Calculated properties

When a 2D form of Sb3GaSe4Te2 (#8) (2-layer slab) is calculated with r2SCAN+D3(BJ), the average distance from each atom to its closest neighbor is 2.732 angstrom, the vertical distance between the top and bottom atoms is 16.48 angstrom and the average spacing between neighboring layers is 9.720 angstrom.
We ran LDA on a sheet of BAs (P63/mmc) (1 layer) and found that its IP is 5.1 eV.
We ran PBEsol on neutral O in an interstitial position in MgCu2 Laves phase (copper-rich, 24 atoms/cell) and found that its defect formation energy is -1.9 eV.
We ran HSEsol on a 2D form of MoCrO5S (#6) (2-layer slab) (remark: doubtful) and found that its calculated smallest direct gap is 1.418 eV.
We ran PBEsol on a (001) surface slab of magnesium oxide (MgO) (about 8 Å thick, with zinc in place of the outermost magnesium) and found that its electron affinity χ is 3.7 eV.
We ran PBEsol on a neutral Co-on-Si antisite in CoZnSiO4 (#74) (periodic cell with 28 atoms) and found that its mean outward displacement of first-shell atoms from the defect site is 0.096 angstrom and its displacement d_max of the most displaced host atom is 0.136 angstrom.
When the (111) face of antifluorite diiridium phosphide (9.7 Å slab) is calculated with LDA (remark: doubtful: it includes the strain energy of another functional's geometry), the specific surface energy is 2.6 J/m².
We ran PBEsol on a neutral Zn-on-Sn antisite in chalcopyrite-type zinc tin antimonide (periodic cell with 32 atoms) and found that its mean outward displacement of first-shell atoms from the defect site is -0.185 angstrom and its displacement d_max of the most displaced host atom is 0.186 angstrom.